When Li2HgBr4 (space group Ama2) is calculated with r2SCAN, the energy difference ΔE with respect to the I-42m ordered configuration is 12.09 meV atom⁻¹.